{"formula": "trigonal Mg2ZnO3", "sg": "P-3m1", "case": "Ga dopant on a Zn site (Ga_Zn), sublattice concentration 1/4", "xc": "PBEsol", "lattice parameter along the a axis [Å]": 3.015, "unit-cell parameter c [Å]": 7.370, "average distance from the impurity site to the 6 nearest atoms [Å]": 2.144, "ΔV/V (per-atom volumes) [%]": 2.136}
{"formula": "monoclinic Ga2Al3Sb5 (100) surface", "sg": "C2", "case": "19.4 Å slab", "xc": "r²SCAN", "ionisation energy [eV]": 4.7}